Simulation summary

At the revTPSS level, HgSnBi₂ (Fm3̄m) shows a calculated band gap of 0.00 eV.
According to r²SCANh, CdSnSi₂O₆ (R3̄) has a calculated band gap of 2.25 eV.
At the DFT (r2SCAN) level, ScBi₂O₄Cl (P4/mmm) shows a calculated band gap of 2.07 eV.
At the optB88-vdW level, Hf5Zn2Al (I4/mmm) (on the lattice of Ti5Zn2Al) shows a calculated band gap of 0.00 eV.
At the PBEsol+DMFT level, FeMnNi3 (Cmcm) shows a calculated band gap of 0.00 eV.
According to hybrid DFT (HSE06), InAl₂Ga₂P₃As₂ (Cm) has a calculated band gap of 2.17 eV.
At the r²SCAN-L level, LiHfPd₂ (Fm3̄m) shows a calculated band gap of 0.00 eV.
According to hybrid DFT (HSE06), CuWS₄ (P2/c) (at 6 gigapascals) has a calculated band gap of 0.00 eV.
According to hybrid DFT (HSE06), 2H-YCuO₂ (+2.4% (101̄0) biaxial strain) has a calculated band gap of 3.93 eV. Experimentally, unstrained YCuO2 (phase not stated) has an optical gap of 3.5 eV.
According to r²SCAN+D3(BJ), IrSF (P3m1) has a calculated band gap of 1.43 eV.
According to MN12-L, CsCdCoH₆ (P312) (at 12 gigapascals) has a calculated band gap of 1.95 eV.
At the HSE06+D3(BJ) level, VSn₂TaTe₇Se (Pm) (at 2 gigapascals) shows a calculated band gap of 0.00 eV.
At the hybrid DFT (HSE06) level, TiTaRu2Ga4 (P4mm) shows a calculated band gap of 0.00 eV.
At the r²SCAN+D3(BJ) level, CdZnTe2 (Amm2) shows a calculated band gap of 0.00 eV.
According to hybrid DFT (HSE06), Zr2VNiGe2 (P-4m2) has a calculated band gap of 0.00 eV.
According to r²SCAN+rVV10, Pt₆Cu₈SnPb (P1̄) (-1.5% (001) biaxial strain) has a calculated band gap of 0.00 eV.